| Crystal | System | Theory | Result |
|---|---|---|---|
| CH$_3$CCHCCH* dissociation to CH$_2$CCHCCH* + H* on the CoSi(100) surface exposing both Co and Si | - | rev-vdW-DF2 | length of the breaking C-H bond in the transition state 1.84 Å; absolute value of the transition-state imaginary frequency, frozen slab 519 cm⁻¹; net Bader charge of the adsorbate at the transition state -1.92 e; ZPE correction to the forward barrier -0.14 eV |
| CHNH$_2$* → CNH$_2$* + H* on the Ni/Si-terminated NiSi(010) surface (lattice parameters b < a < c) | - | rev-vdW-DF2 | length of the breaking C-H bond in the transition state 1.91 Å; absolute value of the transition-state imaginary frequency, frozen slab 378 cm⁻¹; net Bader charge of the adsorbate at the transition state -1.12 e; ZPE correction to the forward barrier -0.19 eV |
| the reaction CH3CH2CH2CH* → CH3CH2CH2C* + H* on Si-terminated TiSi(210) (axes b < c < a) | - | rev-vdW-DF2 | length of the breaking C-H bond in the transition state 1.65 Å; absolute value of the transition-state imaginary frequency, frozen slab 1007 cm⁻¹; net Bader charge of the adsorbate at the transition state -1.38 e; ZPE correction to the forward barrier -0.15 eV |
| CH$_3$NC(CH$_3$)NCH$_2$* ⟶ CH$_3$NC(CH$_3$)NCH* + H* dissociation on the mixed Ru/Si-terminated (110) facet of RuSi (CsCl type) | - | rev-vdW-DF2 | length of the breaking C-H bond in the transition state 1.61 Å; absolute value of the transition-state imaginary frequency, frozen slab 684 cm⁻¹; net Bader charge of the adsorbate at the transition state -0.92 e; ZPE correction to the forward barrier -0.14 eV |
| reaction CH3C(CH2)CH2* → tmm* + H* on N-terminated ε-TaN(10-11) | tmm: trimethylenemethane | rev-vdW-DF2 | length of the breaking C-H bond in the transition state 1.57 Å; absolute value of the transition-state imaginary frequency, frozen slab 996 cm⁻¹; net Bader charge of the adsorbate at the transition state -1.05 e; ZPE correction to the forward barrier -0.10 eV |
| decomposition of surface-bound CH$_3$C(O)$_2$CHC(CH$_2$)O to surface-bound CH$_3$C(O)$_2$CHC(CH)O and hydrogen adatom on Ru(10$\bar{1}$5) | - | rev-vdW-DF2 | length of the breaking C-H bond in the transition state 1.67 Å; absolute value of the transition-state imaginary frequency, frozen slab 859 cm⁻¹; net Bader charge of the adsorbate at the transition state -1.82 e; ZPE correction to the forward barrier -0.18 eV |
| surface step CH$_2$C(O)CC(C)O* + O* → CHC(O)CC(C)O* + OH* on the (321) face of molybdenum | - | rev-vdW-DF2 | length of the breaking C-H bond in the transition state 1.54 Å; forming H-O bond distance at the TS 1.26 Å; absolute value of the transition-state imaginary frequency, frozen slab 1530 cm⁻¹; net Bader charge of the adsorbate at the transition state -3.85 e; ZPE correction to the forward barrier -0.11 eV |
| the reaction cyclo[CCHCHCHCHCH]* + O* → cyclo[CCCHCHCHCH]* + OH* on Ir(211) | - | rev-vdW-DF2 | length of the breaking C-H bond in the transition state 1.45 Å; forming H-O bond distance at the TS 1.27 Å; absolute value of the transition-state imaginary frequency, frozen slab 1621 cm⁻¹; net Bader charge of the adsorbate at the transition state -0.91 e; ZPE correction to the forward barrier -0.18 eV |
| decomposition of surface-bound CH$_3$C(O)CHC(CH$_2$)O to surface-bound CH$_2$C(O)CHC(CH$_2$)O and hydrogen adatom on Rh(211) | - | rev-vdW-DF2 | length of the breaking C-H bond in the transition state 1.42 Å; absolute value of the transition-state imaginary frequency, frozen slab 774 cm⁻¹; net Bader charge of the adsorbate at the transition state -0.75 e; ZPE correction to the forward barrier -0.15 eV |
| cyclo[C(O)CH$_2$CHCHCHCH$_2$CH$_2$CH](ads) + O(ads) → cyclo[C(O)CH$_2$CHCHCHCHCH$_2$CH](ads) + OH(ads) on Cu(111) | - | rev-vdW-DF2 | length of the breaking C-H bond in the transition state 1.34 Å; forming H-O bond distance at the TS 1.25 Å; absolute value of the transition-state imaginary frequency, frozen slab 1347 cm⁻¹; net Bader charge of the adsorbate at the transition state -1.41 e; ZPE correction to the forward barrier -0.15 eV |
| surface step CH$_3$C(CH$_2$)N* + O* → CH$_3$C(CH)N* + OH* on the (0001) face of cobalt | - | rev-vdW-DF2 | length of the breaking C-H bond in the transition state 1.46 Å; forming H-O bond distance at the TS 1.26 Å; absolute value of the transition-state imaginary frequency, frozen slab 1507 cm⁻¹; net Bader charge of the adsorbate at the transition state -1.66 e; ZPE correction to the forward barrier -0.14 eV |
| loss of one H atom from adsorbed CH$_2$OH to the surface, forming CHOH* and H*, on Si-terminated NbSi$_2$(10$\bar{1}$2) | - | rev-vdW-DF2 | length of the breaking C-H bond in the transition state 1.69 Å; absolute value of the transition-state imaginary frequency, frozen slab 992 cm⁻¹; net Bader charge of the adsorbate at the transition state -0.94 e; ZPE correction to the forward barrier -0.17 eV |
| splitting of chemisorbed CH$_3$NH$_2$ into adsorbed CH$_2$NH$_2$ and a hydrogen adatom on Al-terminated θ-CuAl$_2$(001) | - | rev-vdW-DF2 | length of the breaking C-H bond in the transition state 1.51 Å; absolute value of the transition-state imaginary frequency, frozen slab 1166 cm⁻¹; net Bader charge of the adsorbate at the transition state -0.89 e; ZPE correction to the forward barrier -0.20 eV |
| reaction Ni(Cp)* → Ni(cyclo[CCHCHCHCH])* + H* on Si-terminated NiSi2(111) | - | rev-vdW-DF2 | length of the breaking C-H bond in the transition state 1.73 Å; absolute value of the transition-state imaginary frequency, frozen slab 1088 cm⁻¹; net Bader charge of the adsorbate at the transition state -1.12 e; ZPE correction to the forward barrier -0.20 eV |
| surface step W(CH$_3$)$_2$* + O* → W(CH$_2$)(CH$_3$)* + OH* on the (110) face of tungsten | - | rev-vdW-DF2 | length of the breaking C-H bond in the transition state 1.69 Å; forming H-O bond distance at the TS 1.15 Å; absolute value of the transition-state imaginary frequency, frozen slab 1002 cm⁻¹; net Bader charge of the adsorbate at the transition state -1.48 e; ZPE correction to the forward barrier -0.14 eV |
| bond cleavage in CH$_3$CH$_2$CH$_2$* yielding CH$_3$CHCH$_2$* and H* on the Mo/N-terminated (001) facet of β-phase Mo$_2$N | - | rev-vdW-DF2 | length of the breaking C-H bond in the transition state 1.57 Å; absolute value of the transition-state imaginary frequency, frozen slab 886 cm⁻¹; net Bader charge of the adsorbate at the transition state -0.56 e; ZPE correction to the forward barrier -0.14 eV |
| decomposition of surface-bound CH$_3$O to surface-bound HCHO and hydrogen adatom on Pt(111) | - | rev-vdW-DF2 | length of the breaking C-H bond in the transition state 1.55 Å; absolute value of the transition-state imaginary frequency, frozen slab 609 cm⁻¹; net Bader charge of the adsorbate at the transition state -0.12 e; ZPE correction to the forward barrier -0.17 eV |
| the reaction CH2CHCH* → CH2CCH* + H* on Al/Rh-terminated RhAl(110) | - | rev-vdW-DF2 | length of the breaking C-H bond in the transition state 1.49 Å; absolute value of the transition-state imaginary frequency, frozen slab 1098 cm⁻¹; net Bader charge of the adsorbate at the transition state -1.27 e; ZPE correction to the forward barrier -0.16 eV |
| the reaction CH3CH* → CH3C* + H* on Si-terminated PtSi(011) (axes b < a < c) | - | rev-vdW-DF2 | length of the breaking C-H bond in the transition state 1.84 Å; absolute value of the transition-state imaginary frequency, frozen slab 967 cm⁻¹; net Bader charge of the adsorbate at the transition state -1.23 e; ZPE correction to the forward barrier -0.17 eV |
| CH$_3$CH(CH$_3$)NC(CH$_3$)N* dissociation to CH$_3$C(CH$_3$)NC(CH$_3$)N* + H* on the NiAl(110) surface exposing both Al and Ni | - | rev-vdW-DF2 | length of the breaking C-H bond in the transition state 1.79 Å; absolute value of the transition-state imaginary frequency, frozen slab 425 cm⁻¹; net Bader charge of the adsorbate at the transition state -1.58 e; ZPE correction to the forward barrier -0.20 eV |